Calculated properties

Formula  Symmetry  Functional  Calculated Eg^dir [eV]  Hole eff. mass (directional harmonic avg.) [m₀]
ZnC2N2S2  #12  HSE06  4.648  0.927